ZnV₂C [No. 166]
functional: r2SCAN
average volume per atom: 11.8 Å³/atom